Simulation summary

Formula, Symmetry, Functional, Average distance from the Gd site to its 4 nearest neighbors [Å]
Ga3 Gd1 O6, C2/m, GGA-PBE, 2.283